- Cd2ZnF6 [P-3m1]: HSE06 theoretical band gap 4.53 eV
- Zr2CrN [P-3m1]: GGA-PBEsol theoretical band gap 0.00 eV
- Lu2MoO6 [I-42m]: vdW-DF-cx theoretical band gap 3.51 eV
- TaNb6In [Pm-3]: HSE06 theoretical band gap 0.00 eV
- Sr2MnO2Cl2 [I4/mmm], +1.6% [001] uniaxial strain, lateral dimensions fixed: LDA theoretical band gap 0.00 eV
- Hg2Cd3S4Se [R3m], on the lattice of Hg2Zn3S4Se: TPSSh theoretical band gap 0.76 eV
- CH4 [C2/c]: HISS theoretical band gap 10.17 eV
- ScTaMo4 [F-43m]: PBEsol+DMFT theoretical band gap 0.00 eV
- SrNiRuSi2 [F222]: vdW-DF-cx theoretical band gap 0.00 eV
- BaMgCdSb2 [F222]: HSEsol theoretical band gap 0.30 eV
- CdHgSe2 [Pmn21]: HISS+SOC theoretical band gap 0.81 eV
- SrCaMg4Si2Sn2 [Amm2], on the lattice of SrCaMg4Ga2Sn2: LDA theoretical band gap 0.00 eV
- Sr2BiSbO6 [R-3], at 4 GPa: DD-RSH-CAM theoretical band gap 4.23 eV
- Sr4N2Se [Cmcm], on the lattice of Ca4N2Se: r2SCAN+rVV10 theoretical band gap 0.88 eV
- KIn3F4 [Pm]: HISS+SOC theoretical band gap 2.08 eV
- CoGe2 [Pnnm], on the lattice of IrGe2: HSE06 theoretical band gap 0.00 eV; vs measured: unstrained CoGe2 (phase not stated): band gap 0 eV (metallic, no gap)